formula & space group & method & result \\
\hline
InTi$_3$O & Imma, #74 & r²SCAN & modulus of the oxygen nuclear quadrupole coupling e²Qq/h 0.431 MHz; frequency of the uppermost O NQR line 0.122 MHz \\
AuAg$_2$Y$_3$ & P4/mmm, #123 & r²SCAN & absorptive part of the interband relative permittivity at 3 eV 5.3; absorptive part of the interband relative permittivity at 5 eV 5.8 \\
C3H7N2NaO5 & P212121 & r²SCAN+rVV10 shifted to the HSE06 gap & energy at which direct absorption first reaches 1 per micrometre 5.85 eV; theoretical offset of the absorption onset above the band gap 0.45 eV; energy at which direct absorption first reaches 10 per micrometre 6.73 eV; direct absorption coefficient at 589 nm 0.00 per μm; ideal solar cell efficiency η (thickness L = 0.5 μm, direct absorption) 0.0 % \\
Cu$_4$I$_2$BrCl & I-42m, #121 & r²SCAN & E$_f$ -0.3 eV/atom \\
RbCaPS4 & P21/m & r²SCAN with spin–orbit coupling & r²SCAN energy gap with spin-orbit interaction 3.06 eV \\
Ir$_9$FeMn$_2$ & P4/mmm, #123 & r²SCAN & bulk modulus 292 GPa \\
U2RhC2 & I4/mmm & r²SCAN & real part of the relative permittivity at 633 nm 5.5; imaginary part of the dielectric function at 633 nm 20 \\
ScZn$_2$AsO$_6$ & C2/c, #15 & r²SCAN & electron band mass 0.39 m_0 \\